First-principles data

At the transition-state theory on r2SCAN on r2SCAN+rVV10 geometries level, one HF molecule in borosilicate glass with four B to 15 Si (modelled as Si30B8O72) (remark: not checked against measurements; the glass is a bond-switching model; may hold only below about 10^3 Pa; uncertain by an order of magnitude or more; a real film may be far more permeable; in some cells one of the path's saddles is unconfirmed, so the barrier may be too low) shows a decadic logarithm of the gas permeability coefficient in mol/(m s Pa), low-concentration limit, 25 °C, median of 5 model cells of -18.1.

At the transition-state theory on r2SCAN on r2SCAN+rVV10 geometries level, one H2O molecule in amorphous LaAlO3 (remark: not checked against measurements; a learned potential made the glass; for the intact gas, which may also react with the glass; may be too low, as a cell with no path isn't counted; uncertain by an order of magnitude or more; a real film may be far more permeable; in some cells the gas reacts beyond the saddle, or one of the path's saddles is unconfirmed, so the barrier may be too low, or a lower path may be missing) shows a log10 permeability, mol m⁻¹ s⁻¹ Pa⁻¹, dilute gas, 200 °C, one-cell median of -36.0 and a log10 permeability, mol m⁻¹ s⁻¹ Pa⁻¹, dilute gas, 400 °C, one-cell median of -30.2.

At the transition-state theory on r2SCAN+rVV10 level, one He atom in Sc$_2$O$_3$ (amorphous) (at one cell's bottleneck, in a ring of 3 Sc and 3 O atoms, centred 1.82 Å from the nearest atom of the undisturbed glass, closest contact He to Sc 1.92 Å) (remark: not checked against measurements; a learned potential made the glass; uncertain by an order of magnitude or more; a real film may be far more permeable) shows a decimal logarithm of the permeability P (mol m⁻¹ s⁻¹ Pa⁻¹) of that simulation cell in the dilute-gas limit at 25 °C of -43.0, a decimal logarithm of the permeability P (mol m⁻¹ s⁻¹ Pa⁻¹) of that simulation cell in the dilute-gas limit at 200 °C of -32.1 and a decimal logarithm of the permeability P (mol m⁻¹ s⁻¹ Pa⁻¹) of that simulation cell in the dilute-gas limit at 400 °C of -26.6.

According to transition-state theory on r2SCAN on r2SCAN+rVV10 geometries, one HF molecule in GeSe$_2$ (amorphous) (remark: not checked against measurements; a learned potential made the glass; uncertain by an order of magnitude or more; a real film may be far more permeable; in some cells a lower path may be missing, or what the saddle joins is unconfirmed, or the top is approximate, as no saddle converged) has a decadic logarithm of the gas permeability coefficient in mol/(m s Pa), low-concentration limit, 200 °C, median of 5 model cells of -16.3 and a decadic logarithm of the gas permeability coefficient in mol/(m s Pa), low-concentration limit, 400 °C, median of 5 model cells of -15.9.

According to transition-state theory on r2SCAN+rVV10, one Ne atom in GeS$_2$ (amorphous) (at the bottleneck of one simulation cell, centered 2.69 Å from the nearest atom of the unperturbed glass, shortest guest–host contact Ne···S 2.78 Å) (remark: not checked against measurements; a learned potential made the glass; the top is approximate, as no saddle converged; uncertain by an order of magnitude or more; a real film may be far more permeable) has a decimal logarithm of the permeability P (mol m⁻¹ s⁻¹ Pa⁻¹) of that simulation cell in the dilute-gas limit at 25 °C of -16.2, a decimal logarithm of the permeability P (mol m⁻¹ s⁻¹ Pa⁻¹) of that simulation cell in the dilute-gas limit at 200 °C of -15.2 and a decimal logarithm of the permeability P (mol m⁻¹ s⁻¹ Pa⁻¹) of that simulation cell in the dilute-gas limit at 400 °C of -14.7.

According to transition-state theory on r2SCAN on r2SCAN+rVV10 geometries, one N2 molecule in Zr$_2$Al$_2$O$_7$ (amorphous) (remark: not checked against measurements; a learned potential made the glass; for the intact gas, which may also react with the glass; uncertain by an order of magnitude or more; a real film may be far more permeable; in some cells the gas is partly an ion, which semilocal DFT favours, or one of the path's saddles is unconfirmed, so the barrier may be too low, or a lower path may be missing, or the barrier is only a lower bound for its path) has a decadic logarithm of the gas permeability coefficient in mol/(m s Pa), low-concentration limit, 25 °C, median of 5 model cells of -107.0, a decadic logarithm of the gas permeability coefficient in mol/(m s Pa), low-concentration limit, 200 °C, median of 5 model cells of -73.3 and a decadic logarithm of the gas permeability coefficient in mol/(m s Pa), low-concentration limit, 400 °C, median of 5 model cells of -56.2.

At the transition-state theory on r2SCAN+rVV10 level, one H2 molecule in amorphous WO3 (remark: not checked against measurements; a learned potential made the glass; its cells are open ones, with large voids; may be far too high, as there is hardly a barrier; uncertain by an order of magnitude or more; a real film may be far more permeable; in some cells a lower path may be missing, or the top is approximate, as no saddle converged) shows a decadic logarithm of the gas permeability coefficient in mol/(m s Pa), low-concentration limit, 25 °C, median of 3 model cells of -11.2, a decadic logarithm of the gas permeability coefficient in mol/(m s Pa), low-concentration limit, 200 °C, median of 3 model cells of -11.2 and a decadic logarithm of the gas permeability coefficient in mol/(m s Pa), low-concentration limit, 400 °C, median of 3 model cells of -11.1.

According to transition-state theory on r2SCAN on r2SCAN+rVV10 geometries, one NH3 molecule in a-SiO_x with x = 1.75 (simulation cell: Si$_{40}$O$_{70}$) (remark: not checked against measurements; the glass is a bond-switching model; may hold only below about 10^3 Pa; uncertain by an order of magnitude or more; a real film may be far more permeable; in some cells a lower path may be missing) has a decadic logarithm of the gas permeability coefficient in mol/(m s Pa), low-concentration limit, 25 °C, median of 5 model cells of -29.4.

According to transition-state theory on r2SCAN+rVV10, one CO2 molecule in hydrogenated amorphous silicon carbonitride (SiCN:H) with 39% H (modelled as Si36N22C28H54) (at one cell's bottleneck, in a ring of 14 Si, 8 C and 6 N atoms, centred 1.98 Å from the nearest atom of the undisturbed glass, closest contact O to H 2.27 Å) (remark: not checked against measurements; the glass is a bond-switching model; may hold only below about 10^4 Pa; for the intact gas, which may also react with the glass; uncertain by an order of magnitude or more; a real film may be far more permeable) has a decimal logarithm of the permeability P (mol m⁻¹ s⁻¹ Pa⁻¹) of that simulation cell in the dilute-gas limit at 25 °C of -19.1.

According to transition-state theory on r2SCAN+rVV10, one H2O molecule in ZrSiO$_4$ (amorphous) (at one cell's bottleneck, in a ring of 4 Zr, 2 Si and 6 O atoms, centred 2.03 Å from the nearest atom of the undisturbed glass, closest contact H to O 1.63 Å) (remark: not checked against measurements; a learned potential made the glass; may hold only below about 10^-7 Pa; for the intact gas, which may also react with the glass; a lower path may be missing; uncertain by an order of magnitude or more; a real film may be far more permeable) has a decimal logarithm of the permeability P (mol m⁻¹ s⁻¹ Pa⁻¹) of that simulation cell in the dilute-gas limit at 25 °C of -31.5.

At the transition-state theory on r2SCAN on r2SCAN+rVV10 geometries level, one Ar atom in amorphous As2Se3 (remark: not checked against measurements; a learned potential made the glass; uncertain by an order of magnitude or more; a real film may be far more permeable; in some cells one of the path's saddles is unconfirmed, so the barrier may be too low, or a lower path may be missing, or the top is approximate, as no saddle converged) shows a decadic logarithm of the gas permeability coefficient in mol/(m s Pa), low-concentration limit, 25 °C, median of 5 model cells of -34.9, a decadic logarithm of the gas permeability coefficient in mol/(m s Pa), low-concentration limit, 200 °C, median of 5 model cells of -27.1 and a decadic logarithm of the gas permeability coefficient in mol/(m s Pa), low-concentration limit, 400 °C, median of 5 model cells of -23.2.

According to transition-state theory on r2SCAN+rVV10, one N2 molecule in Nb$_2$O$_5$ (amorphous) (remark: not checked against measurements; a learned potential made the glass; uncertain by an order of magnitude or more; a real film may be far more permeable; in some cells a lower path may be missing) has a decadic logarithm of the gas permeability coefficient in mol/(m s Pa), low-concentration limit, 25 °C, median of 5 model cells of -49.8, a decadic logarithm of the gas permeability coefficient in mol/(m s Pa), low-concentration limit, 200 °C, median of 5 model cells of -37.1 and a decadic logarithm of the gas permeability coefficient in mol/(m s Pa), low-concentration limit, 400 °C, median of 5 model cells of -30.7.

According to transition-state theory on PBE0-D3(BJ) on r2SCAN+rVV10 geometries, one N2 molecule in Ga$_2$O$_3$ (amorphous) (remark: not checked against measurements; a learned potential made the glass; for the intact gas, which may also react with the glass; uncertain by an order of magnitude or more; a real film may be far more permeable; in some cells one of the path's saddles is unconfirmed, so the barrier may be too low, or a lower path may be missing, or the barrier is only a lower bound for its path) has a decadic logarithm of the gas permeability coefficient in mol/(m s Pa), low-concentration limit, 25 °C, median of 5 model cells of -92.0, a decadic logarithm of the gas permeability coefficient in mol/(m s Pa), low-concentration limit, 200 °C, median of 5 model cells of -63.8 and a decadic logarithm of the gas permeability coefficient in mol/(m s Pa), low-concentration limit, 400 °C, median of 5 model cells of -49.4.

According to transition-state theory on r2SCAN+rVV10, one Ar atom in amorphous SnO2 (at one cell's bottleneck, centred 1.53 Å from the nearest atom of the undisturbed glass, closest contact Ar to O 2.51 Å) (remark: not checked against measurements; a learned potential made the glass; bonds of the glass change; what the saddle joins is unconfirmed; a lower path may be missing; the top is approximate, as no saddle converged; uncertain by an order of magnitude or more; a real film may be far more permeable) has a decimal logarithm of the permeability P (mol m⁻¹ s⁻¹ Pa⁻¹) of that simulation cell in the dilute-gas limit at 25 °C of -105.4, a decimal logarithm of the permeability P (mol m⁻¹ s⁻¹ Pa⁻¹) of that simulation cell in the dilute-gas limit at 200 °C of -71.8 and a decimal logarithm of the permeability P (mol m⁻¹ s⁻¹ Pa⁻¹) of that simulation cell in the dilute-gas limit at 400 °C of -54.7.

At the transition-state theory on r2SCAN+rVV10 level, one Kr atom in amorphous HfAl2O5 (at one cell's bottleneck, in a ring of 5 Al and 5 O atoms, centred 1.17 Å from the nearest atom of the undisturbed glass, closest contact Kr to Al 2.48 Å) (remark: not checked against measurements; a learned potential made the glass; bonds of the glass change; a lower path may be missing; uncertain by an order of magnitude or more; a real film may be far more permeable) shows a decimal logarithm of the permeability P (mol m⁻¹ s⁻¹ Pa⁻¹) of that simulation cell in the dilute-gas limit at 25 °C of -116.2, a decimal logarithm of the permeability P (mol m⁻¹ s⁻¹ Pa⁻¹) of that simulation cell in the dilute-gas limit at 200 °C of -78.7 and a decimal logarithm of the permeability P (mol m⁻¹ s⁻¹ Pa⁻¹) of that simulation cell in the dilute-gas limit at 400 °C of -59.7.